crystal & symmetry & system & functional & remark & result \\
\hline
C54-titanium disilicide & - & (010) in-plane biaxial strain of +2% & TASK & - & density of states N(E) averaged over approximately EF ± 0.2 eV 0.333 states/eV per atom \\
NiSi (nickel monosilicide) & Pmmn & - & DFT-LDA & - & density of states N(E) averaged over approximately EF ± 0.2 eV 0.267 states/eV per atom; Fermi-surface average of vF 5.965 10⁵ m/s \\
ZnIrBa2O6 & Fm-3m & (001) in-plane biaxial strain of +2% & vdW-DF-cx & not the ground state & density of states N(E) averaged over approximately EF ± 0.2 eV 0.412 states/eV per atom; spin polarisation in the vicinity of the Fermi level 26.59 %; maximum spin magnetic moment on a single atom 1.217 μ_B \\
Au2MoZr3 & P4/mmm & - & DFT-LDA & - & density of states N(E) averaged over approximately EF ± 0.2 eV 0.925 states/eV per atom \\